Calculated properties

Crystal  System  Method  Remark  Result
(0001) face of ruthenium with 25% of its hcp hollows filled by oxygen in a 2×2 superstructure  C atom (in C9H15Pt; bonded to 2 H and C, and to 2 Ru of the surface) of the adsorbed product of the step Pt(MeCp)Me3 → C9H15Pt* + H* (Pt(MeCp)Me3 dissociates at a C-H bond of the ring's methyl), areal coverage of 0.99 per square nanometer  r²SCAN+rVV10  the product may have lower forms  C-H bond length (min) 1.09 angstrom; C-H bond length (max) 1.10 angstrom; C-C bond distance 1.48 angstrom; shortest C–Ru bond length to the surface 2.23 angstrom; largest C(adsorbate)–Ru(surface) bond distance 2.57 angstrom; vertical offset Δz from the highest non-H atom of the pre-adsorption surface 0.9 angstrom
amorphous Si3N4 with 4.3 NH2 and 4.3 NH per nm²  C atom (in C9H10O2Ru; bonded to 3 H and C) of reacted RuCpEt(CO)2 (inserted into a surface Si-N bond), coverage 0.86 per nm²  r²SCAN+rVV10  one small patch, and a learned potential made the glass; the surface is metastable, as it has a lower form; other products may be lower  C-H bond length (min) 1.09 angstrom; C-H bond length (max) 1.10 angstrom; C-C bond distance 1.52 angstrom; vertical offset Δz from the highest non-H atom of the pre-adsorption surface 2.3 angstrom
bare W(110)  C atom (in C6H17N3Si; bonded to 3 H and N; C-N 1.47 Å; one of 4 alike) of reacted SiH(NMe2)3 (split into C6H18N3Si (on W) and H (on W)), coverage 0.88 per nm²  r²SCAN+rVV10  other products may be lower  C-H bond length (min) 1.08 angstrom; C-H bond length (max) 1.10 angstrom; vertical offset Δz from the highest non-H atom of the pre-adsorption surface 3.1 angstrom
Si(100)-p(2×2) (clean, buckled dimers)  C atom (in C4H10AlO; bonded to 3 H and Al) of reacted AlMe2(OiPr) (split into C4H10AlO (on Si) and CH3 (on Si)), areal coverage of 0.85 per square nanometer  r²SCAN+rVV10  other products may be lower  C-H bond length (min) 1.09 angstrom; C-H bond length (max) 1.10 angstrom; d(C–Al) 1.94 angstrom; vertical offset Δz from the highest non-H atom of the pre-adsorption surface 2.0 angstrom
bare (110)-oriented molybdenum surface  C atom (in CH3; bonded to 3 H, and to 3 Mo of the surface) of reacted SiMe2(NMe2)2 (split into C5H15N2Si (on Mo) and CH3 (on Mo)), areal coverage of 0.89 per square nanometer  r²SCAN+rVV10  other products may be lower  C-H bond length (min) 1.10 angstrom; C-H bond length (max) 1.15 angstrom; shortest C–Mo bond length to the surface 2.36 angstrom; largest C(adsorbate)–Mo(surface) bond distance 2.44 angstrom; vertical offset Δz from the highest non-H atom of the pre-adsorption surface 1.8 angstrom
(0001)-oriented α-Al2O3 with its surface hydroxylated to 15.3 bridging OH per nm²  C atom (in CH4Al; bonded to 3 H and Al) of reacted AlMe (turned into CH4Al (with H from the slab, on O)), areal coverage of 0.73 per square nanometer  r²SCAN+rVV10  other products may be lower  C-H bond length (min) 1.09 angstrom; C-H bond length (max) 1.10 angstrom; d(C–Al) 1.97 angstrom; vertical offset Δz from the highest non-H atom of the pre-adsorption surface 2.7 angstrom
α-cristobalite SiO2(101) slab with single (Q3) silanols at a coverage of 4.9 nm⁻²  C atom (in C6H15HfN2; bonded to 3 H and N; one of 2 alike) of the adsorbed product of the step O-Hf(NEtMe)3* → O-Hf(NEtMe)(NMeCHMe)* + HNEtMe (earlier: Hf(NEtMe)4 binds at O-H and loses NEtMe as HNEtMe), areal coverage of 0.61 per square nanometer  r²SCAN+rVV10  the product may have lower forms  C-H bond length (min) 1.09 angstrom; C-H bond length (max) 1.10 angstrom; d(C–N) 1.43 angstrom; vertical offset Δz from the highest non-H atom of the pre-adsorption surface 3.9 angstrom
bare (111)-oriented iridium surface  C atom (bonded to 2 H, O and C; one of 4 alike) of intact adsorbed Si(OEt)4, areal coverage of 0.98 per square nanometer  r²SCAN+rVV10  -  C-H bond length (min) 1.09 angstrom; C-H bond length (max) 1.10 angstrom; d(C–O) 1.46 angstrom; C-C bond distance 1.51 angstrom; vertical offset Δz from the highest non-H atom of the pre-adsorption surface 3.1 angstrom
bare Co(0001)  C atom (bonded to 3 H and N; one of 4 alike) of intact adsorbed SiMe2(NMe2)2, coverage 1.19 per nm²  r²SCAN+rVV10  -  C-H bond length (min) 1.09 angstrom; C-H bond length (max) 1.10 angstrom; d(C–N) 1.48 angstrom; vertical offset Δz from the highest non-H atom of the pre-adsorption surface 2.9 angstrom
bare TiN(100) surface  C atom (in C9H24HfN3; bonded to 2 H, N and C; one of 3 alike) of the adsorbed product of the step Hf(NEtMe)4 → Hf(NEtMe)3* + NEtMe*, areal coverage of 0.86 per square nanometer  r²SCAN+rVV10  the product may have lower forms  C-H bond length (min) 1.10 angstrom; C-H bond length (max) 1.11 angstrom; d(C–N) 1.46 angstrom; C-C bond distance 1.52 angstrom; vertical offset Δz from the highest non-H atom of the pre-adsorption surface 2.9 angstrom
pristine (-111) facet of m-HfO2  C atom (bonded to 2 H, C and Al, and to Hf of the surface) of intact adsorbed AlEt3, areal coverage of 0.76 per square nanometer  r²SCAN+rVV10  -  C-H bond length (min) 1.10 angstrom; C-H bond length (max) 1.11 angstrom; C-C bond distance 1.53 angstrom; d(C–Al) 2.11 angstrom; C(adsorbate)-Hf(surface) bond distance 2.63 angstrom; vertical offset Δz from the highest non-H atom of the pre-adsorption surface 1.7 angstrom
bare hexagonal La2O3(0001)  C atom (in C2H6N; bonded to 3 H and N, and to La of the surface; C-N 1.45 Å, C-surface La 3.11 Å) of the adsorbed product of the step Hf(NMe2)4 → Hf(NMe2)3* + NMe2*, coverage 0.83 per nm²  r²SCAN+rVV10  the product may have lower forms  C-H bond length (min) 1.10 angstrom; C-H bond length (max) 1.11 angstrom; vertical offset Δz from the highest non-H atom of the pre-adsorption surface 1.7 angstrom